Calculated properties

crystal	symmetry	case	experimental value	theory	remark	result
hexagonal HfN₂Zr	P6̄m2	-	-	GGA-PBE	-	elastic constant C33 528.7 GPa; elastic constant C44 112.0 GPa; Drude plasma energy (mean over directions) 4.868 eV; Drude plasma energy (in the basal plane) 3.445 eV; Drude plasma energy (along c) 6.882 eV; resistivity times mean free path, ρλ (mean over directions) 13.65 10⁻¹⁶ Ω m²
tetragonal HfO₆Sr₂Ti	I4/m	-	-	GGA-PBEsol	without LO-TO splitting	top optical phonon 823 cm-1
NbSSe	-	sheet, +2% biaxial strain in its plane	-	r²SCAN	without LO-TO splitting	top optical phonon 356 cm-1
orthorhombic O₄TaTi	Cmmm	on the lattice of TiVO4	-	GGA-PBEsol	-	mean distance to the nearest neighbour 1.912 Å; mean distance from the Ta site to its 6 nearest neighbours 1.966 Å
tetragonal GeO₄Sn	I4₁md	-	-	GGA-PBE	-	calculated smallest direct gap 0.807 eV
tetragonal BrCs₂I	P4/mmm	-	-	GGA-PBE	-	elastic constant C13 4.55 GPa; elastic constant C33 23.91 GPa; elastic constant C44 3.73 GPa; Poisson's ratio (Hill average) 0.279; longitudinal speed of sound in a polycrystal 2.097 km/s; transverse speed of sound in a polycrystal 1.160 km/s
Ge3Sn	Fm-3m	-	-	GFN1-xTB (tight binding)	-	volume 18.2 Å³/atom
InGa4N5	R3m	-	-	SevenNet-0 (machine-learned potential)	-	energy of formation -0.35 eV/atom
3R-indium monoselenide	-	-	-	PET-OMAD-S+D3(BJ) (machine-learned potential)	-	lowest optical phonon at the zone centre (negative if imaginary) 30.57 cm⁻¹
tetragonal NbO₆Sr₂Zr	P4/mmm	-	-	SevenNet-0 (machine-learned potential)	-	shear modulus (Hill average) 71.48 GPa; Young's modulus (Hill average) 186.2 GPa; Poisson's ratio (Hill average) 0.302; longitudinal speed of sound in a polycrystal 6.898 km/s; transverse speed of sound in a polycrystal 3.671 km/s; elastic Debye temperature 503.6 K
zinc metasilicate ilmenite	-	-	density 5.253 g/cm³ (ilmenite, X-ray density, powder X-ray diffraction), a = 4.746, c = 13.757 Å (ilmenite)	GGA-PBE	-	density 5.028 g/cm³; mean distance to the nearest neighbour 1.833 Å; lattice constant a 4.806 Å; lattice constant c 14.01 Å; mean distance from the Si site to its 6 nearest neighbours 1.810 Å
MgH2SeO5	C2/c	on the lattice of MgH2SO5	-	GGA-PBE	-	calculated band gap 3.90 eV